[r2SCAN] monoclinic RbKOsO2F4 (Cm, monoclinic): energy of mixing from K2OsO2F4 and Rb2OsO2F4 in the C2/m structure = 4.219 meV/atom